| compound | symmetry | case | functional | frequency below which heat is carried (50%) [cm-1] | frequency below which heat is carried (90%) [cm-1] |
|---|---|---|---|---|---|
| β-molybdenum diboride | - | at 300 K | DFT (r2SCAN) | 126 | 196 |
| K2ThTeO6 | Fm-3m | at 300 K | DFT (r2SCAN) | 84 | 168 |
| hexagonal cesium chromium chloride Cs3Cr2Cl9 | P63/mmc | at 300 K | r2SCAN+U+rVV10 | 26 | 62 |
| trigonal magnesium manganese tantalum oxide Mg2Mn2Ta2O9 | P-3c1 | at 600 K | r2SCAN+U | 61 | 130 |